Calculated properties

transition-state theory on rev-vdW-DF2 on r2SCAN+rVV10 geometries gives a single chlorine atom on an unsupported h-BN monolayer missing one boron atom (remark: not checked against measurements; rough, by a factor of ten or more; no tunnelling) a log10 of the rate of crossing the barrier through the sheet in s⁻¹ (from where it lands, 25 °C) of -18.8 and a log10 of the rate of crossing the barrier through the sheet in s⁻¹ (from where it lands, 400 °C) of -1.5.

transition-state theory on HSE06-D3(BJ) on r2SCAN+rVV10 geometries gives one H2 molecule on free-standing graphene with a 21.8° tilt boundary of pentagons and heptagons (remark: not checked against measurements; rough, by a factor of ten or more; no tunnelling) a log10 of the rate of crossing the barrier through the sheet in s⁻¹ (per opening, from the gas at 1 bar, 25 °C) of -123.9 and a log10 of the rate of crossing the barrier through the sheet in s⁻¹ (per opening, from the gas at 1 bar, 400 °C) of -51.5.